Calculated properties

| compound | symmetry | system | theory | result |
|---|---|---|---|---|
| Mg3Zn2O5 | Immm | (001) surface, 15.0 Å film | GGA-PBEsol | mean nearest-neighbour (NN) spacing 2.070 Å; film thickness (nucleus to nucleus) 13.49 Å; shortest interatomic contact 1.999 Å |
| Pd7 Se2 | No. 14 | (010) surface, 8.0 Å thick film | GGA-PBEsol | mean nearest-neighbour (NN) spacing 2.439 Å; film thickness (nucleus to nucleus) 7.641 Å; shortest interatomic contact 2.378 Å |
| Bi1 Cu1 In1 Zr1 | No. 129 | (100) surface, 4.2 Å thick film | GGA-PBE | mean nearest-neighbour (NN) spacing 2.753 Å; film thickness (nucleus to nucleus) 4.616 Å; shortest interatomic contact 2.728 Å |
| Al12 W1 | No. 204 | (001) surface, 11.3 Å thick film | GGA-PBEsol | mean nearest-neighbour (NN) spacing 2.692 Å; film thickness (nucleus to nucleus) 10.04 Å; shortest interatomic contact 2.624 Å |
| CdZnSSe | Pmc21 | (010) surface, 21.1 Å film | r²SCAN | mean nearest-neighbour (NN) spacing 2.422 Å; film thickness (nucleus to nucleus) 19.15 Å; shortest interatomic contact 2.341 Å |
| NiCu4 | C2/m | (001) surface, 5.4 Å film | GGA-PBE | mean nearest-neighbour (NN) spacing 2.472 Å; film thickness (nucleus to nucleus) 4.120 Å; shortest interatomic contact 2.458 Å |
| Hf1 N1 Ti1 | No. 65 | (100) surface, 3.5 Å thick film | GGA-PBEsol | mean nearest-neighbour (NN) spacing 2.093 Å; film thickness (nucleus to nucleus) 2.547 Å; shortest interatomic contact 2.015 Å |
| Ni1 Pt1 Si2 | No. 26 | (010) surface, 5.8 Å thick film | GGA-PBEsol | mean nearest-neighbour (NN) spacing 2.299 Å; film thickness (nucleus to nucleus) 4.506 Å; shortest interatomic contact 2.273 Å |
| C1 Cs1 N1 | No. 38 | (010) surface, 8.6 Å thick film | r²SCAN | mean nearest-neighbour (NN) spacing 1.865 Å; film thickness (nucleus to nucleus) 5.914 Å; shortest interatomic contact 1.170 Å |
| AuAlGa | F-43m | (110) surface, 6.4 Å film | GGA-PBEsol | mean nearest-neighbour (NN) spacing 2.607 Å; film thickness (nucleus to nucleus) 4.597 Å; shortest interatomic contact 2.587 Å |
| PbGeO4 | Cmmm | (010) surface, 3.4 Å film | GGA-PBE | mean nearest-neighbour (NN) spacing 1.978 Å; film thickness (nucleus to nucleus) 2.337 Å; shortest interatomic contact 1.934 Å |
| HfWO4 | P21 | (001) surface, 10.3 Å film | GGA-PBEsol | mean nearest-neighbour (NN) spacing 2.005 Å; film thickness (nucleus to nucleus) 9.363 Å; shortest interatomic contact 1.913 Å |
| C1 Hf4 N2 | No. 139 | (100) surface, 8.9 Å thick film | LDA | mean nearest-neighbour (NN) spacing 2.183 Å; film thickness (nucleus to nucleus) 6.816 Å; shortest interatomic contact 2.126 Å |
| CuPt-ordered Ga2PAs | R3m | (11-20) surface, 7.8 Å film | LDA | mean nearest-neighbour (NN) spacing 2.337 Å; film thickness (nucleus to nucleus) 6.498 Å; shortest interatomic contact 2.305 Å |
| Cd1 La2 Pb1 Pd4 | No. 164 | (101̄0) surface, 12.1 Å thick film | GGA-PBEsol | mean nearest-neighbour (NN) spacing 2.786 Å; film thickness (nucleus to nucleus) 10.25 Å; shortest interatomic contact 2.669 Å |
| TaWGe2Si2 | - | (100) film, about 8 Å thick (on the ordered crystal's own axes), with C for the outermost Ge | GGA-PBE | mean nearest-neighbour (NN) spacing 2.254 Å; thickness between the outermost atoms 6.510 Å; substituent–host nearest-neighbor distance in the film 2.005 Å |
| Sb2Se2Te | R-3m | sheet, 2 layers | PBE+D3(BJ) | mean nearest-neighbour (NN) spacing 2.875 Å; thickness between the outermost atoms 16.70 Å; average layer-to-layer distance 9.559 Å |
| TaNb2C3 | Immm | (010) surface, 8.9 Å film | GGA-PBEsol | mean nearest-neighbour (NN) spacing 2.125 Å; film thickness (nucleus to nucleus) 6.742 Å; shortest interatomic contact 2.037 Å |
| Ga2 In1 Sb3 | No. 119 | (100) surface, 4.4 Å thick film | r²SCAN | mean nearest-neighbour (NN) spacing 2.648 Å; film thickness (nucleus to nucleus) 3.634 Å; shortest interatomic contact 2.608 Å |
| Cl1 O1 Y1 | No. 129 | (101) surface, 9.9 Å thick film | LDA | mean nearest-neighbour (NN) spacing 2.367 Å; film thickness (nucleus to nucleus) 11.29 Å; shortest interatomic contact 2.102 Å |
| rutile TiO2 | P42/mnm | (001) surface, 5.9 Å film | GGA-PBE | mean nearest-neighbour (NN) spacing 1.795 Å; film thickness (nucleus to nucleus) 4.729 Å; shortest interatomic contact 1.775 Å |
| Li2AuNiO4 | I-4m2 | (100) surface, 10.8 Å film | GGA-PBE | mean nearest-neighbour (NN) spacing 1.981 Å; film thickness (nucleus to nucleus) 9.090 Å; shortest interatomic contact 1.800 Å |
| C3 Hf1 Ta2 | No. 164 | (101̄0) surface, 8.3 Å thick film | GGA-PBEsol | mean nearest-neighbour (NN) spacing 2.085 Å; film thickness (nucleus to nucleus) 7.041 Å; shortest interatomic contact 1.987 Å |
| Ga1 In2 P3 | No. 44 | (100) surface, 8.0 Å thick film | LDA | mean nearest-neighbour (NN) spacing 2.387 Å; film thickness (nucleus to nucleus) 6.541 Å; shortest interatomic contact 2.302 Å |
| Ag | Fm-3m | (111) surface, 12.0 Å film | GGA-PBE | mean nearest-neighbour (NN) spacing 2.933 Å; film thickness (nucleus to nucleus) 9.605 Å; shortest interatomic contact 2.933 Å |
| Si2 Ta1 Ti1 | No. 166 | (112̄0) surface, 3.6 Å thick film | GGA-PBE | mean nearest-neighbour (NN) spacing 2.451 Å; film thickness (nucleus to nucleus) 2.388 Å; shortest interatomic contact 2.448 Å |
| Au1 Sn2 | No. 225 | (111) surface, 3.8 Å thick film | LDA | mean nearest-neighbour (NN) spacing 2.843 Å; film thickness (nucleus to nucleus) 1.749 Å; shortest interatomic contact 2.843 Å |
| AgCu2Sn | Pmn21 | (100) surface, 8.9 Å film | GGA-PBEsol | mean nearest-neighbour (NN) spacing 2.655 Å; film thickness (nucleus to nucleus) 6.927 Å; shortest interatomic contact 2.597 Å |
| NiCo2Si6 | Immm | (100) surface, 3.8 Å film | GGA-PBEsol | mean nearest-neighbour (NN) spacing 2.277 Å; film thickness (nucleus to nucleus) 2.097 Å; shortest interatomic contact 2.265 Å |
| Co2 Fe3 | - | (0001)-oriented film, ~8 Å slab cut parallel to {111} of the cubic parent structure, with Pd occupying the outermost Co sites | GGA-PBE | mean nearest-neighbour (NN) spacing 2.439 Å; thickness between the outermost atoms 7.570 Å; substituent–host nearest-neighbor distance in the film 2.505 Å |
| B1 N1 | No. 216 | (110) surface, 7.7 Å thick film | r²SCAN | mean nearest-neighbour (NN) spacing 1.511 Å; film thickness (nucleus to nucleus) 6.383 Å; shortest interatomic contact 1.454 Å |
| zinc-blende InSb | F-43m | (110) surface, 13.8 Å film | GGA-PBEsol | mean nearest-neighbour (NN) spacing 2.811 Å; film thickness (nucleus to nucleus) 12.13 Å; shortest interatomic contact 2.798 Å |